Calculated properties

formula & symmetry & functional & shortest distance from Sr to its first shell of neighbours [Å] & longest distance from Sr to its first shell of neighbours [Å] \\
\hline
Sr2Ni2SnSi3 (strontium nickel tin silicide) & Cm, No. 8 & DFT (r2SCAN) & 3.134 & 3.642 \\